Compound & Case & Theory & ⁶⁹Ga quadrupole coupling constant [MHz] & Voronoi spin population of the atom [electrons] \\
\hline
GaN & Fe–Mg complex (Fe_Ga–Mg_Ga), charge -1, spin 5/2, about Cs symmetry, nucleus: Ga with 4 N at 1.91 to 1.96 Å, 3.16 Å from the atom with the most spin, mean of 2 alike & PBEsol on HSE06 geometries & -8.31 & 0.019 \\